Calculated properties

Task: estimate the ωB97M-V//PBE0-D3(BJ) result for the gas-phase reaction ZrCp2(OiPr)2 → ZrCp2(OH)(OiPr) + propene (remark: not checked against measurements).
Answer: one-step enthalpic barrier at 298 K 263.0 kJ mol⁻¹, one-step free-energy barrier, ΔG‡, at T = 298 K and p = 1 bar 260 kJ mol⁻¹, one-step free-energy barrier, ΔG‡, at T = 500 K and p = 1 bar 258 kJ mol⁻¹ and one-step free-energy barrier, ΔG‡, at T = 700 K and p = 1 bar 256 kJ mol⁻¹

Q: What does HSE06 give for sulfur-site fluorine in molybdenite (moly disulfide) [P6_3/mmc] (remark: a charge may not be stable; this method missed its lab check)?
A: The ε(0/−1) − Ev is 1.37 eV and the Ec − ε(0/−1) is 0.08 eV.

Q: What does r2SCAN give for interstitial Zn in cubic Y2O3 [Ia-3] (remark: the spin is unsure; a lower state may be missing)?
A: The number of singly occupied orbitals in the +2 charge state is 0.0, the number of singly occupied orbitals in the 0 charge state is 0.0, the number of singly occupied orbitals in the -1 charge state is 1 and the on-site magnetic moment of Zn in the -1 charge state, integrated over the PAW sphere is 0.12 Bohr magnetons.

Q: What does r²SCAN+rVV10 give for monoclinic (P21/c) ZrO2 with Ge on 12.5% of cation sites, the dopants filling adjacent cation planes in turn, normal to the polar phase's b axis (stress-free, Zr28Ge4O64 cell) (remark: the monoclinic phase is strongly distorted)?
A: The mean Born dynamical charge of Ge is 4.32 e, the mean Born dynamical charge of Zr is 5.27 e and the mean Born dynamical charge of O is -2.57 e.

Task: estimate the ωB97M-V/SMD//B3LYP-D4 result for water-induced Si–Ge bond scission in aqueous Si(GeH3)(OH)2-GeH3 (a molecular model of SiGe) (3 further explicit waters, in pure water, associative path) (remark: this method missed its lab check).
Answer: E_elec(RC) rel. to isolated reactants -40.3 kJ mol⁻¹, electronic energy of the first transition state (Si–O bond formation with hydrogen transfer) with respect to the isolated reactants 22.1 kJ mol⁻¹, relative electronic energy of the first intermediate (adduct, separated reactants = 0) 20.2 kJ mol⁻¹, electronic energy of the second transition state (Si–Ge bond breaking) with respect to the isolated reactants 22.1 kJ mol⁻¹, INT2 electronic energy relative to infinitely separated reactants (bond broken, new substituent on the central atom) 2.9 kJ mol⁻¹ and ΔE(TS3, H transfer) relative to isolated reactants 7.4 kJ mol⁻¹

Task: estimate the transition-state theory on optB88-vdW//r²SCAN+rVV10 result for the reaction Mo(NtBu)2(NMe2)2 → Mo(NtBu)(NMe2)2* + NtBu* (Mo(NtBu)2(NMe2)2 = bis(tert-butylimido)bis(dimethylamido)molybdenum) at a full inhibitor layer of aniline (bound by aniline → C6H6N* + ½ H2; 2.6 per nm²) on clean Mo(110) surface (1.54 nm² cell, gas at 10 Pa) (remark: not checked against measurements; from a constrained structure, not a true saddle; its electronic state is in doubt; the final products' energy is unknown; with estimated vibrations).
Answer: log10 of the net turnover frequency in s⁻¹ at 150 °C, neglecting competing reactions -79.8, log10 of the net turnover frequency in s⁻¹ at 250 °C, neglecting competing reactions -65.7 and log10 of the net turnover frequency in s⁻¹ at 350 °C, neglecting competing reactions -56.2

Q: What does r²SCAN ΔSCF on r²SCAN+rVV10 geometries give for a Hf atom (in Cl3Hf; bonded to 3 Cl, and to 2 O of the surface) of the adsorbed product of the step O-H* + HfCl4 → O-HfCl3* + HCl on OH- and H-passivated Si(100)-2×1 (one of each per dimer, OH lining one side of the row and H the other) (coverage 0.85 per nm²) (remark: not checked against measurements; the product may have lower forms; less sure for a transition metal in a compound)?
A: The Hf 4f7/2 CLS in the initial-state approximation, relative to Hf bonded to 4 Cl in an isolated HfCl4 molecule is -1.27 eV.

Task: estimate the PBE0-D3(BJ)//ωB97X-D3(BJ) result for the MoOF3···SiF(OSiH3)3 product complex formed from MoOF4 and Si(OSiH3)3 in the gas phase (doublet; second reactant: a molecular model of an E′ centre, which is a threefold Si with an unpaired electron; surface modeled: silica) (remark: not checked against measurements).
Answer: H − H(separated reactants) at 298 K -334.0 kJ mol⁻¹

Task: estimate the RPBE//rev-vdW-DF2 result for the reaction MoO(NH)Cl4* → MoOCl4* + NH* on Mo/N-terminated β-Mo2N(001).
Answer: reaction barrier measured from the adsorbed reactant 0.58 eV

Q: What does r²SCAN+rVV10 give for an MFM capacitor at 0 V (ferroelectric: tetragonal P4mm KNbO3 (001), both electrodes: Pd (001)) (16 cation planes thick, ending in NbO2 below and KO above, fcc Pd strained to fit the film, abrupt single-domain model, polarized toward the top interface) (remark: the same calculation in HSE06 missed its lab check; carriers spilled into the film in r2SCAN+rVV10, so barriers and fields reflect a pinned band edge, not the interface)?
A: The electron barrier Φe at the interface with negative bound polarization charge is -0.01 eV, the Schottky barrier for electrons ΦBn (P toward the contact) is 0.52 eV, the p-type SBH (polarization away from the interface) is 2.00 eV and the hole barrier Φh at the interface with positive bound polarization charge is 1.47 eV.

Task: estimate the B2GP-PLYP-D3(BJ)//ωB97X-D3(BJ) result for gaseous GeMeCl (name: chloro(methyl)germanium) (remark: not checked against measurements).
Answer: vertical IP 9.09 eV, adiabatic IP 8.74 eV, vertical electron affinity (VEA) 0.79 eV, electron affinity E(optimized neutral) − E(optimized anion) 0.98 eV and E(neutral) − E(anion) at the anion's equilibrium geometry 1.12 eV

Q: What does transition-state theory on r²SCAN+rVV10 give for a single Ru adatom on the Cu_0.75Zr_0.25 top layer of Cu(111) (remark: not checked against measurements; the adatom is metastable, as it's lower once it enters or rearranges the surface; the added element's arrangement is assumed; the prefactor is assumed, and may be tenfold off)?
A: The atomic exchange rate per path, adatom with surface atom, at 25 °C is 0.70 s⁻¹, the atomic exchange rate per path, adatom with surface atom, at 100 °C is 220 s⁻¹, the atomic exchange rate per path, adatom with surface atom, at 250 °C is 160000 s⁻¹ and the atomic exchange rate per path, adatom with surface atom, at 400 °C is 6.1e+06 s⁻¹.